- Pd₆CdGa (P-6m2): r2SCAN-L (remark: doubtful: the cell and its end members may not have kept one structure) energy of mixing from Pd3Cd and Pd3Ga in the P63/mmc structure 17.58 meV/atom